Computed values

tetragonal CuAl2 (space group I4/mcm), tantalum atoms randomly occupying aluminum lattice sites, c = 2.9/100 per lattice site, or 4% relative to Al sites only by GGA-PBEsol -> d_min(Ta–Ta) 3.32 angstrom, closest Ta···Cu contact 2.63 angstrom, closest Ta···Al contact 2.63 angstrom, d_min(Cu–Cu) 2.35 angstrom, closest Cu···Al contact 2.43 angstrom, d_min(Al–Al) 2.61 angstrom